Task: estimate the r2SCAN result for TiSi4C5 in I-4m2.
Answer: E_f -0.28 eV/atom

Q: What does LDA give for Si2CO6 in C222?
A: The E_f is -2.31 eV/atom.

Q: What does PET-OMat-S (machine-learned potential) give for CaMgMn2Bi4 in Pmm2?
A: The E_f is -0.03 eV/atom.

Task: estimate the rSCAN result for ordered In0.5GaAl0.5O3 in Cm (remark: doubtful: it includes the strain energy of another functional's geometry).
Answer: E_f -2.34 eV/atom

Task: estimate the LAK result for Hf3Zr2Si4N in R3m (remark: doubtful: it includes the strain energy of another functional's geometry).
Answer: E_f -0.64 eV/atom

Task: estimate the PBE+D3(BJ) result for Ag2H2PCl in Amm2.
Answer: E_f 0.08 eV/atom

Q: What does PBE give for Li4MnSb2 in I4/mcm?
A: The E_f is -0.07 eV/atom.

Q: What does r2SCAN give for HfWO5 in Pmm2 (remark: doubtful: it includes the strain energy of another functional's geometry)?
A: The E_f is -2.75 eV/atom.

Task: estimate the MS2 result for GeSiO4 in I-4 (remark: doubtful: it includes the strain energy of another functional's geometry).
Answer: E_f -2.14 eV/atom

Task: estimate the PBEsol result for TaMoS4 in P-6m2 (remark: doubtful: it includes the strain energy of another functional's geometry).
Answer: E_f -1.04 eV/atom

Task: estimate the PET-MAD-S 1.6 (machine-learned potential) result for InAlSbAs in R3m.
Answer: E_f -0.30 eV/atom

Task: estimate the PBEsol+D3 result for In2SeS in R3m.
Answer: E_f -0.55 eV/atom